DFT results

harmonic transition-state theory on RPBE//rev-vdW-DF2 run on SiClCH2CHCH2* → CH2CHCH2* + SiCl* on Si-terminated CoSi2(111) finished: base-10 logarithm of the forward reaction rate constant in s⁻¹ at 200 °C = 4.4, base-10 logarithm of the forward reaction rate constant in s⁻¹ at 300 °C = 6.1, base-10 logarithm of the forward reaction rate constant in s⁻¹ at 400 °C = 7.3, log10 of the site-normalized backward rate constant in s⁻¹ at unit coverages, 300 °C = 4.5
LC-ωPBE-D3(BJ)/SMD//B3LYP-D4 run on oxidative attack of Br2 on the Ga–As bond of the Ga(OH)2(H2O)–AsH2 cluster model of GaAs in water, 1 M etchant, +3 explicit H2O, multi-step oxidation (remark: this method missed its lab check; no saddle was found, so a constrained structure stands in for it; in ωB97M-V/SMD it lies below a neighboring minimum, so is no barrier from that side; includes the metal's uptake of water; the metal may hold too few waters) finished: Gibbs free energy of TS2 (As–Br bond formation) relative to the separated reactants at 25 °C = -158.6 kJ mol⁻¹
PBEsol run on wurtzite AlN with Zn on 16.7% of the cation sites and Ge on 16.7% of the cation sites, stress-free, one quasi-random Al32Zn8Ge8N48 cell, single domain (remark: not checked against measurements) finished: elastic tensor component C11 = 346 GPa, elastic tensor component C12 = 128 GPa, elastic tensor component C13 = 100 GPa, elastic tensor component C33 = 355 GPa, elastic tensor component C44 = 95 GPa
HISS run on monoclinic HfO2 [P21/c, monoclinic], molybdenum interstitial, spin state with total moment 1 μB for defect charge +3 and 2 μB for defect charge +2, metastable form of the defect at charge +3 (remark: such values missed their lab check) finished: luminescence band width at 0 K for capture of an electron by the defect with charge +3 = 0.54 eV